[r²SCAN] gallium zinc oxide (amorphous, 1 Ga per 5 Zn), Zn atom (bonded to 4 O; 2.43 Å from the defect) at interstitial H (charge -1; as a hydroxyl; nearest metals Zn at 2.4 Å, Zn at 2.5 Å, Zn at 2.5 Å, Zn at 2.8 Å and Zn at 3.1 Å) (remark: such values missed their lab check; a learned potential made the glass; it may ionize in a larger cell; metals trap two of the electrons, and in HSE06 such forms are almost never as stable as charge +1): ⁶⁷Zn quadrupolar coupling constant C_Q = -12.7 MHz, ηQ = 0.53
[HSE06 on r2SCAN geometries] indium zinc oxide (amorphous, 2 In per 1 Zn), Zn atom (bonded to 4 O; to 5 O without the defect; 2.41 Å from the defect) at an O vacancy (charge +2; the missing O was bonded to 3 In and 1 Zn; nearest metals In at 2.0 Å, Zn at 2.4 Å, In at 2.5 Å, In at 2.6 Å and Zn at 3.2 Å) (remark: such values missed their lab check; a learned potential made the glass): ⁶⁷Zn quadrupolar coupling constant C_Q = -22.2 MHz
[LAK on r2SCAN geometries] gallium zinc oxide (amorphous, 2 Ga per 1 Zn), Zn atom (bonded to 4 O; 2.42 Å from the defect) at interstitial H (charge +1; as a hydroxyl; nearest metals Zn at 2.4 Å, Ga at 2.5 Å, Ga at 2.8 Å, Ga at 2.8 Å and Ga at 2.9 Å) (remark: such values missed their lab check; a learned potential made the glass; includes a lasting rearrangement of the glass): ⁶⁷Zn quadrupolar coupling constant C_Q = -25.7 MHz
[r2SCAN with semicore states] amorphous In-Zn oxide (In:Zn = 1:2), Zn atom (bonded to 4 O at 1.98 to 2.02 Å), defect-free, quenched sample 3 (remark: such values missed their lab check; a learned potential made the glass): ⁶⁷Zn quadrupolar coupling constant C_Q = 44.6 MHz
[r²SCAN] amorphous In-Ga-Zn oxide (In:Ga:Zn = 1:3:2), Zn atom (bonded to 4 O; to 5 O without the defect; 4.00 Å from the defect) at an O vacancy holding two H (charge 0; as two H on metals; the missing O was bonded to 1 Ga and 3 Zn; nearest metals Zn at 1.7 Å, Zn at 2.0 Å, Ga at 2.3 Å, Zn at 2.9 Å and Ga at 3.2 Å) (remark: such values missed their lab check; a learned potential made the glass): ⁶⁷Zn quadrupolar coupling constant C_Q = 25.5 MHz, ηQ = 0.76
[HSE06 on r2SCAN geometries] amorphous In-Zn oxide (In:Zn = 1:1), Zn atom (bonded to 4 O; to 5 O without the defect; 2.46 Å from the defect) at an O vacancy (charge +2; the missing O was bonded to 2 In and 2 Zn; nearest metals In at 2.2 Å, Zn at 2.3 Å, Zn at 2.5 Å, In at 2.7 Å and Zn at 2.9 Å) (remark: such values missed their lab check; a learned potential made the glass; includes a lasting rearrangement of the glass): ⁶⁷Zn quadrupolar coupling constant C_Q = 40.9 MHz
[HSE06 on r2SCAN geometries] gallium zinc oxide (amorphous, 1 Ga per 2 Zn), Zn atom (bonded to 4 O; 3.90 Å from the defect) at an O vacancy holding one H (charge +1; as H on metal; the missing O was bonded to 1 Ga and 3 Zn; nearest metals Zn at 1.7 Å, Zn at 2.3 Å, Zn at 2.5 Å, Zn at 2.6 Å and Ga at 3.3 Å) (remark: such values missed their lab check; a learned potential made the glass; includes a lasting rearrangement of the glass): ⁶⁷Zn quadrupolar coupling constant C_Q = -39.5 MHz
[r²SCAN] gallium zinc oxide (amorphous, 1 Ga per 1 Zn), Zn atom (bonded to 4 O; 3.85 Å from the defect) at an O vacancy holding two H (charge +2; as one H on metal and a hydroxyl; the missing O was bonded to 2 Ga and 1 Zn; nearest metals Ga at 1.9 Å, Ga at 1.9 Å, Ga at 3.5 Å, Zn at 3.8 Å and Ga at 3.8 Å) (remark: such values missed their lab check; a learned potential made the glass; includes a lasting rearrangement of the glass): ⁶⁷Zn quadrupolar coupling constant C_Q = 25.3 MHz, ηQ = 0.59